According to DFT (r2SCAN), an O atom (bonded to 1 In and 2 Ga; 2.72 Å from the defect) at an O vacancy with one H 3.4 Å away (charge -1; as H on metal; the missing O was bonded to 3 In and 1 Zn; the metals nearest to the vacant site are Ga at 1.6 Å, In at 1.7 Å, In at 2.4 Å, Zn at 3.0 Å and In at 3.6 Å) in a-InGaZnO (In:Ga:Zn = 2:1:1) (remark: not checked against measurements; a learned potential made the glass; metals trap two of the electrons, and in HSE06 such forms are almost never as stable as charge +1; without the cell's charged background, about 0.2 eV higher per unit of positive charge; with the core hole its sign may differ) has an initial-state O 1s core-level shift (CLS) from the mean O binding energy in the defect-free film of -0.08 eV and an O 1s binding energy shift in the initial-state approximation, relative to the same atom without the defect of 0.03 eV. According to r2SCAN on HSE06 geometries, the Ca–S complex (CaHf–SO) in monoclinic hafnium oxide (charge -1, spin 1/2, on the O site with 3 Hf at a mean 2.08 Å, about C1 symmetry, nucleus: O with 3 Hf at 2.09 to 2.20 Å and 1 Ca at 2.35 Å, 2.94 Å from the atom with the most spin) (remark: this charge is never the stable one) has a ¹⁷O nuclear quadrupole coupling e²Qq/h of 0.67 MHz and a ∫(ρ↑ − ρ↓) dV over the atom's Voronoi cell of 0.040 electrons. At the ωB97M-V/SMD//B3LYP-D4 level, H2SO4-mediated Si–N bond cleavage in the SiF3-NHSiH3 cluster model of SiN_x in water (with 3 extra water molecules treated explicitly, 1 mol L⁻¹ preassembled etchant, via an associative pathway) (remark: this method missed its lab check; counts from a minimum that may not be reached; rough, as its top isn't a saddle; ωB97M-V's Si-N barriers are far below those from measured etch rates) shows a ΔG‡ at 25 °C (maximum rise in G from the reactants or any prior on- or off-path minimum) of 57.4 kJ/mol and a log10 of the pseudo-first-order Eyring rate constant per bond in s⁻¹ at 25 °C and 1 mol/L preassociated etchant of 2.7. According to HSE06 ΔSCF, an N atom (bonded to 1 H at 1.01 Å and 2 Si at 1.72 to 1.74 Å; bonded to the added H; 4.5 Å into the amorphous Si3N4 from the interface) at interstitial H (charge +1; 4.2 Å into the amorphous Si3N4 from the interface) in a stack of Si3N4-on-silicon system with (001) substrate orientation (remark: atoms' shifts narrowly missed their lab check; one small model of the interface) has a N 1s core-level shift (CLS) referenced to the same atom in the defect-free cell of 0.61 eV. According to HSE06-D3(BJ)//r2SCAN+rVV10 with a ωB97M-V cluster correction, the etch step (*Si)SiBr3 + HBr(g) → *SiH + SiBr4(g) (HBr breaking the last Si-Si back bond; once the site has reacted with 2 HBr) on hydrogen-terminated silicon (111) with one Si-H bond per top-layer atom (supercell cross-section 1.15 nm²) (remark: not checked against measurements; may include the relief of strain in an etched pit) has an energy of reaction for infinitely separated reactants and products of -1.14 eV, a reaction energy ΔEr (free reactants to adsorbed products, desorption excluded) of -1.70 eV and a desorption energy of the gas-phase product of 0.56 eV. At the hybrid DFT (HSE06) level, the Sc–Ta complex (ScZr–TaZr) in monoclinic zirconia (P21/c, #14) (charge -1, spin 1/2, about C1 symmetry, nucleus: Zr with 7 O at 2.05 to 2.28 Å, 3.45 Å from the atom with the most spin) (remark: hardly checked against measurements for such a metal; the isotropic part is numerically unsure by about 3 MHz; the isotropic part lacks core polarization) shows a ⁹¹Zr hyperfine interaction tensor eigenvalue closest to zero of -10.6 MHz, an A(⁹¹Zr) principal value (middle in magnitude) of -12.0 MHz and a ⁹¹Zr principal hyperfine coupling constant of largest magnitude of -12.6 MHz. At the HSE06 on r2SCAN geometries level, an In atom (bonded to 5 O at 2.08 to 2.18 Å) in a-InGaZnO (In:Ga:Zn = 3:2:1) (defect-free, melt-quenched sample 6) (remark: such values missed their lab check, which had only other elements; a learned potential made the glass) shows a ¹¹⁵In quadrupolar coupling constant C_Q of -100 MHz. According to r2SCAN+rVV10, an m-HfO2 (-111) slab in vacuum (P21/c, 6 cation layers) (2×1 cell, bare, 2 Y and 1 V_O per 87 Å² cell with Y substituted for Hf, dopants in the middle layers) (remark: not checked against measurements) has a mean Y ECoN of 6.25, a mean Y–ligand bond length of 2.244 Å, an average Bader charge on the yttrium atoms of 2.23 e, an Y–Y nearest-neighbour separation of 3.49 Å, a nearest oxygen vacancy–yttrium distance of 2.00 Å and a mean change of the bond vectors well away from the dopants of 0.02 Å. According to DFT (r2SCAN), a Zn atom (neighbours O at 1.93, 1.99 and 2.13 Å; H at 1.61 Å; nearest metal Ga at 2.69 Å; 1.61 Å from the defect) at an O vacancy holding one H (charge -1; as H on metal; the missing O was bonded to 1 Ga and 3 Zn; nearest metals Ga at 1.6 Å, Zn at 1.8 Å, Zn at 2.1 Å, Zn at 2.7 Å and Ga at 3.2 Å) in amorphous oxide of Ga and Zn in the atomic ratio 1:5 (remark: such values missed their lab check; a learned potential made the glass; metals trap two of the electrons, and in HSE06 such forms are almost never as stable as charge +1) has a ⁶⁷Zn quadrupolar coupling constant C_Q of 21.3 MHz and a quadrupolar asymmetry parameter ηQ of 0.68. According to RPBE on r2SCAN+rVV10 geometries, a polar o-phase (Pca21) HfO2(001) capacitor with LaO-terminated LaNiO3(001) top and bottom electrodes shorted together (film thickness 8 cation planes, cubic perovskite LaNiO3 matched to the film, single-domain model with abrupt interfaces, polarization counted from cubic fluorite) (remark: not checked against measurements; the electrode is strained by up to 6.6%; an electrode reconstructed) has an out-of-plane electric field Ez inside the film (negative if antiparallel to P) of -1.8 MV/cm. At the HSE06 (partly with r2SCAN force constants) + T-matrix and Boltzmann transport level, Cu on C's site in 3C-SiC (F-43m) (charge +2, 1 unpaired electron, no free-carrier scattering, 1e20 defects/cm³) (remark: the same calculation in r2SCAN missed its lab check on dopants that give free carriers; the defect's scattering is probably a little low; leaves out scattering by the defect's spin or reorientation; rough, as its electronic state depends on the k-points) shows an average inverse relaxation time for phonon-defect scattering at 2 THz (force-constant change ΔK only) of 2.3 ns⁻¹, an average inverse relaxation time for phonon-defect scattering at 3 THz (force-constant change ΔK only) of 39 ns⁻¹, an average inverse relaxation time for phonon-defect scattering at 4 THz (force-constant change ΔK only) of 400 ns⁻¹, an average inverse relaxation time for phonon-defect scattering at 6 THz (force-constant change ΔK only) of 200 ns⁻¹, an average inverse relaxation time for phonon-defect scattering at 8 THz (force-constant change ΔK only) of 170 ns⁻¹ and an average inverse relaxation time for phonon-defect scattering at 12 THz (force-constant change ΔK only) of 140 ns⁻¹. According to hybrid DFT (HSE06), Er incorporated on the Ge sublattice in rutile germanium oxide (No. 136) (remark: not checked against measurements) has a spectral width of the emission at T = 300 K (e⁻ capture, initial q = 0) of 0.72 eV. At the r2SCAN+rVV10 level, a C atom (bonded to 3 H and C; one of 3 alike) of intact adsorbed NEt3 on adsorbate-free Co(0001) (adsorbed at a surface density of 1.19 × 10¹⁴ per cm²) shows a shortest C–H bond length of 1.09 Å, a longest C–H bond length of 1.10 Å, an internuclear distance of the carbon-carbon bond of 1.51 Å and a height h above the top non-H atom of the adsorbate-free slab of 3.1 Å. According to hybrid DFT (HSE06), H at an interstitial site (H_{i}) in cuprite cuprous oxide (net magnetization 1 μB (q = 0), 0 μB (q = -1), metastable geometry for q = -1) (remark: from an extrapolated curve; such barriers missed their lab check, and real ones can be far lower) has a classical activation energy for hole capture at charge -1, from the CC diagram of 2.44 eV. At the rev-vdW-DF2 level, Bi_6 on β-Si3N4(10-10) (4.5 NH2 nm⁻² and 4.5 NH nm⁻²) (most stable cluster geometry obtained, surface reaction not included) (remark: the same calculation in r2SCAN+rVV10 missed its lab check) shows an energy released per atom when isolated adatoms aggregate into the cluster (positive if exothermic) of 2.02 eV, an energy required to detach a single atom from the cluster onto the bare surface as an isolated adatom of 2.51 eV, a cluster binding energy per atom with respect to atoms in vacuum (> 0 if bound) of 2.36 eV, an energy cost of dividing into two surface-bound clusters with 4 and 2 atoms of 0.81 eV and an energy cost of dividing into two surface-bound clusters with 3 and 3 atoms of 1.59 eV. According to HSE06 on r2SCAN geometries, an In atom (bonded to 6 O; to 5 O without the defect; 2.74 Å from the defect) at interstitial H (charge -1; as a hydroxyl; nearest metals Ga at 2.5 Å, Ga at 2.7 Å, In at 2.7 Å, In at 2.7 Å and Zn at 2.8 Å) in a-InGaZnO (In:Ga:Zn = 1:4:1) (remark: such values missed their lab check, which had only other elements; a learned potential made the glass; metals trap two of the electrons, and in HSE06 such forms are almost never as stable as charge +1; includes a lasting rearrangement of the glass; the sign means little, as η is near 1) has a ¹¹⁵In quadrupolar coupling constant C_Q of -147 MHz. According to r2SCAN+rVV10 on rev-vdW-DF2 geometries, an ordered monolayer of the carboxylic acid C5H10O2 (R-COOH → RCOO* + H*, R = butyl, H* on a surface anion) on bare SnO2(110) in the rutile structure (remark: this kind of calculation missed its lab check; sensitive to the slab's thickness; at one density or more, not every molecule is bonded to the surface; at one density or more, protons moved, so the layer isn't quite the equation's product) has a most favourable monolayer density in terms of energy per molecule (of 2.33, 3.11 and 4.66) of 2.33 molecules/nm². According to PBEsol on HSE06 geometries, interstitial H (charge -1; 3.8 Å into the 4H-SiC from the interface; nearest its centre are H at 0.0 Å, Si at 1.8 Å and Si at 1.8 Å) in a stack of nitrided SiO2 layer on (11-20)-oriented 4H-SiC (remark: atoms' shifts narrowly missed their lab check; one small model of the interface) has a defect-induced initial-state Si 2p binding-energy shift averaged over 3 atoms 3.6 Å from the defect center of -0.43 eV. At the CCSD(T)//ωB97X-D3(BJ) level, the gas-phase dissociation GeMe3(NSi2H6) → GeMe2(NSi2H6) + CH3 (remark: not checked against measurements) shows an energy required to break the bond at T = 0 K of 3.46 eV. According to RPBE ΔSCF on r2SCAN+rVV10 geometries, a C atom (bonded to 3 H, and to Ru of the surface) of intact adsorbed CH3 on H/Ru(0001) (1 ML, fcc hollow) (adsorbed at a surface density of 0.99 × 10¹⁴ per cm²) (remark: at best metastable, as a reacted form is lower) has a C 1s core-level binding energy relative to EF (calibrated against one experimental peak) of 282.80 eV. At the DFT (r2SCAN) level, Pd at an interstitial site (Pd_{i}) in titanium disilicide (Cmcm, #63) shows a partial charge on palladium from Bader analysis of -2.40 e, a Pd site moment, m(Pd) of 0 Bohr magnetons, an Ω_rel of 25.1 Å3, a nearest Pd–Si separation of 2.22 Å and a nearest Pd–Ti separation of 2.80 Å. According to DFT (r2SCAN), an O atom (bonded to 1 In, 1 Ga and 2 Zn at 1.94 to 2.11 Å) in a-InGaZnO (In:Ga:Zn = 4:1:1) (defect-free, melt-quenched sample 6) (remark: such values missed their lab check; a learned potential made the glass; the sign means little, as η is near 1) has a nuclear quadrupole coupling constant C_Q of ¹⁷O of 1.54 MHz and a quadrupolar asymmetry parameter ηQ of 0.92. At the rev-vdW-DF2 level, the reaction Si3H8* → SiH3SiH2* + SiH3* on Si-terminated tetragonal MoSi2(112) precovered with 14.5 F per nm² (1.24 nm² cell) (remark: not checked against measurements; the surface itself rearranges; the layer rearranges into a lower form than its reference; the layer rearranges into a higher form than its reference, and a lower one may exist; an adsorbed state may be short-lived; the layer has a lower arrangement that the search missed; may include a further rebuilding of the surface) shows a reaction energy for separately adsorbed reactants and products of 0.70 eV. At the DD-PBE0 on HSE06 geometries level, a substitutional Cu atom (CuGe) in germanium (at the measured lattice, charge -2, spin 1/2, about Cs symmetry, nucleus: Ge with 4 Ge at 2.45 to 2.47 Å, 5.95 Å from the atom with the most spin, mean of 2 alike) (remark: probably depends on the cell's size; sensitive to the k-mesh; the isotropic part lacks core polarization) shows a ⁷³Ge Fermi contact hyperfine interaction of -10.6 MHz and a b(⁷³Ge) (hyperfine tensor with A∥ = a + 2b) of -2.05 MHz.